With HSE06 hybrid DFT, we obtain for MnO4Pb (space group Cmmm) (using the MnSnO4 cell parameters) a magnetization M of 0.50 Bohr magnetons per atom.
Calculations on GePd (space group P63/mmc) with DFT (PBEsol) yield a crystallographic density Dx of 7.527 g/cm3, a mean NN distance of 2.453 Å, an a-axis length of 4.312 Å, a unit-cell parameter c of 4.907 Å and a ⟨dNN⟩ (Pd site, 4-fold coordination) of 2.471 Å.
Calculations on GeSi14Sn (space group P-4m2) with GFN1-xTB (tight binding) yield a volume per atom of 22.6 Å^3/atom.
Calculations on SiC (space group P3m1) with HSE06 hybrid DFT yield a theoretical direct gap Eg,dir of 3.334 eV. Measurements on SiC (cubic, F-43m) find a smallest direct gap of 6.0 eV (300 K).
Calculations on β-Mg3As2 (space group P-3m1) (-1% biaxial strain in the (10-10) plane) with DFT (PBE) (remark: doubtful: the k-points may have missed a band edge, or a crossing of bands) yield an effective mass of electrons of 0.32 m_e.
With RPBE, we obtain for CaPbZr2O6 (space group Amm2) (at 16 GPa) a harmonic mean of the directional hole effective masses of 0.514 m_e.
With PBEsol+D3, we obtain for Mg3O8Zn5 (space group Pm) (+1.5% shear, axes [001] and [010]) (remark: doubtful: the differences between the cells may be largely numerical noise or rounding) a harmonic mean of the directional hole effective masses of 0.768 m_e.
With rigid-ion Morse (force field), we obtain for Ca2O3Zn (space group Immm) (+1.2% (001) biaxial strain) a strain energy of 2.564 meV per atom and a mean biaxial stress (tension positive) of 2.756 GPa.
With r2SCAN meta-GGA, we obtain for PdSi4TiZr2 (space group Pm) (+2.4% (010) biaxial strain) a volume per atom of 17.3 Å^3/atom.
With DFT (PBEsol), we obtain for AlGaO8Sc2Zn2 (space group Pm) a crystallographic density Dx of 4.790 g/cm3, a mean NN distance of 1.938 Å, an a-axis length of 5.622 Å, a b-axis lattice constant of 3.245 Å, a unit-cell parameter c of 8.667 Å and a β angle of the conventional unit cell of 102.5 deg.
With r2SCAN meta-GGA, we obtain for O6Pb2SnZr (space group Amm2) a volume per atom of 14.3 Å^3/atom.
With HSEsol, we obtain for GeK2Na2Se4 (space group Fddd) a theoretical bandgap energy of 2.33 eV.
Calculations on BaTl2 (space group P63/mmc) (+1.5% (0001) biaxial strain) with DFT-LDA yield a strain energy of 4.000 meV per atom and a mean biaxial stress (tension positive) of 1.293 GPa.
With DFT (PBEsol), we obtain for CNb2 (space group P-3m1) (using the Sc2C cell parameters) a C44 of 3.53 GPa, a directionally averaged bare plasma frequency of 2.901 eV, a bare in-plane plasma frequency ωp,ab of 2.957 eV, an unscreened plasma frequency along c of 2.786 eV, a directionally averaged resistivity–mean free path product of 15.00 10⁻¹⁶ Ω m² and a bulk resistivity × MFP, basal plane of 14.55 10⁻¹⁶ Ω m².
Calculations on Ag2CrF7Mn (space group Imma) with PBE+U yield a magnetization M of 0.73 Bohr magnetons per atom.
With LAK, we obtain for BrPPbSr (space group Pmm2) (remark: doubtful) an effective mass of electrons of 0.75 m_e.
With DFT (PBE), we obtain for AuCdMgY (space group F-43m) a DOS near EF (about ±0.2 eV) of 0.513 states/eV per atom and an avg. Fermi velocity vF of 6.360 10⁵ m/s.
With DFT (PBEsol), we obtain for GeO4Sn (space group I41md) a harmonic mean of the directional hole effective masses of 1.354 m_e.
Calculations on GePt4Si3 (space group Pm) with r2SCAN+rVV10 yield a DOS near EF (about ±0.2 eV) of 0.223 states/eV per atom.
Calculations on MnCoNi6 (space group P4/mmm) with MEAM (force field) yield a bulk modulus K of 186 GPa.
With DFT-LDA, we obtain for NaSb2NbO6 (space group P4mm) a theoretical bandgap energy of 0.56 eV.
With DFT (PBE), we obtain for Ag3CsO2 (space group P-3m1) a formation energy per atom of -0.42 eV/atom.
Calculations on BiLi2NbO6 (space group R-3) (+2.25% (0001) biaxial strain) with DFT (PBE) yield a static dielectric constant of 71.3.
With HSE06 hybrid DFT, we obtain for a two-dimensional (2D) nanosheet of BiSbTe3 (+3% in-plane biaxial strain) (remark: doubtful) a conduction band minimum below the vacuum level of 4.75 eV.